With HSE06, we obtain for P on the C site (P_{C}) (site 2 of 4) in 8H-carborundum (doped with 12.5% phosphorus) (remark: doubtful) a total magnetic moment per cell of 0.040 Bohr magnetons and a maximum atom-resolved spin moment of 0.002 Bohr magnetons.

Calculations on a neutral missing Ca atom (v_{Ca}) in B1 calcium monotelluride (cell size N_atoms = 32) with revPBE+D3(BJ) (remark: doubtful) yield a total magnetic moment per cell of 0.237 Bohr magnetons and a maximum atom-resolved spin moment of 0.030 Bohr magnetons.

Calculations on Mn on the Mg site (Mn_{Mg}) (site 1 of 2) in monoclinic ordered Mg0.5Zn0.5O (Cm) (1 in every 9 substituted) with GGA-PBEsol yield a total magnetic moment per cell of 5.001 Bohr magnetons and a maximum atom-resolved spin moment of 4.310 Bohr magnetons.

With r2SCAN+D3(BJ), we obtain for a neutral missing Ta atom (v_{Ta}) in orthorhombic ordered AlTa0.5Nb0.5O4 (Pnc2) (cell size N_atoms = 48) a total magnetic moment per cell of 5 Bohr magnetons and a maximum atom-resolved spin moment of 1.078 Bohr magnetons.

With r²SCAN, we obtain for Ag on the Hg site (Ag_{Hg}) (site 1 of 4) in trigonal ordered HgSe0.75Te0.25 (P3m1) (1 in every 16 substituted) (remark: doubtful: the moment doesn't fit the electron count, so bands are partly filled on this k-mesh) a total magnetic moment per cell of 0.667 Bohr magnetons and a maximum atom-resolved spin moment of 0.084 Bohr magnetons.

Calculations on a neutral missing Ge atom (v_{Ge}) (site 1 of 2) in monoclinic HfGe2SiO8 (P2) (cell size N_atoms = 24) with LDA yield a total magnetic moment per cell of 4 Bohr magnetons and a maximum atom-resolved spin moment of 0.484 Bohr magnetons.

Calculations on a neutral Ge vacancy in GeSiN2O (Cm) (30-atom cell) with GGA-PBEsol yield a total magnetic moment per cell of 4 Bohr magnetons and a maximum atom-resolved spin moment of 0.673 Bohr magnetons.

With B3LYP, we obtain for a neutral interstitial H atom (H_{i}) in orthorhombic Sn3TiO8 (Cmmm) (cell size N_atoms = 24) (remark: doubtful) a total magnetic moment per cell of 0.000 Bohr magnetons and a maximum atom-resolved spin moment of 0.005 Bohr magnetons.